First-principles data

| formula | symmetry | case | method | a-axis lattice thermal conductivity of a single 100 nm grain [W/(m K)] | lattice thermal conductivity along the b axis within a single 100 nm grain [W/(m K)] | c-axis lattice thermal conductivity of a single 100 nm grain [W/(m K)] |
|---|---|---|---|---|---|---|
| LaBiO4 | P21/c | at a temperature of 600 K | DFT (r2SCAN) | 1.3 | 1.9 | 2.0 |
| π-ErBO3 | - | at a temperature of 600 K | DFT (r2SCAN) | 2.1 | 2.0 | 2.7 |
| Ba2SrSi6O12N2 | P-3 | at a temperature of 600 K | DFT (r2SCAN) | 2.1 | 2.1 | 0.98 |
| NiV2O6 | C2/m | at a temperature of 300 K | r²SCAN+U | 3.9 | 5.7 | 3.5 |
| BiHfIrO6 | P-31c | at a temperature of 600 K | DFT (r2SCAN) | 1.2 | 1.2 | 1.2 |
| FeSeS | Pmn21 | at a temperature of 300 K | DFT (r2SCAN) | 21 | 14 | 16 |
| Ba3CaS4 | Cmmm | at a temperature of 300 K | r²SCAN+rVV10 | 2.3 | 1.9 | 2.4 |
| La3TaO7 | P-1 | at a temperature of 600 K | DFT (r2SCAN) | 1.7 | 1.6 | 2.4 |